ordered Sn₀.₅Si₀.₅SSe, 2D form, biaxial in-plane strain ε = +1.2% by PBEsol → mean nearest-neighbor separation 2.440 Å, out-of-plane distance between the outermost atoms 2.917 Å, minimum first-shell coordination distance d_min of Sn 2.576 Å, distance from tin to the furthest atom in its first coordination sphere 2.668 Å
PtTe₂, 2D form, uniaxial strain εxx = +1.5%, x ∥ shortest lattice vector by PBE → mean nearest-neighbor separation 2.714 Å, out-of-plane distance between the outermost atoms 2.774 Å, minimum first-shell coordination distance d_min of Te 2.714 Å, distance from tellurium to the furthest atom in its first coordination sphere 2.725 Å, in-plane lateral strain -0.415 %
HfTa2Nb2N5 in I4mm, +1.5% biaxial strain in the (001) plane, other dimensions held by PBEsol → mean nearest-neighbor separation 2.195 Å, distance from nitrogen to the furthest atom in its first coordination sphere 2.366 Å
HfSiO₄ in P-3m1, fixed GeSiO₄ cell by PBE → mean nearest-neighbor separation 1.658 Å, average distance from the Hf site to its 4 nearest neighbors 1.804 Å
GaAlAs2 in P3m1, on the lattice of GaAlP2 by r2SCAN → mean nearest-neighbor separation 2.365 Å, average distance from the As site to its 4 nearest neighbors 2.367 Å
Pt₅PdGe₃ in Amm2, [100]–[001] shear strain: +5.4% by PBEsol → mean nearest-neighbor separation 2.496 Å, minimum first-shell coordination distance d_min of Ge 2.450 Å, distance from germanium to the furthest atom in its first coordination sphere 2.877 Å
FeSbTe₄ in P2/m, [010]–[001] shear strain: +3.6% by rev-vdW-DF2 → mean nearest-neighbor separation 2.645 Å, minimum first-shell coordination distance d_min of Te 2.570 Å, distance from tellurium to the furthest atom in its first coordination sphere 2.604 Å
Ni2Cu3 in I4/mmm, +3% uniaxial strain along [110], other dimensions held by PBEsol → mean nearest-neighbor separation 2.478 Å, minimum first-shell coordination distance d_min of Cu 2.476 Å, distance from copper to the furthest atom in its first coordination sphere 2.569 Å